Calculated properties

Mo2Si2O7 [P2_1/c] by r2SCAN+U -> maximum on-site magnetic moment 1.68 μB, magnetization 0.00 T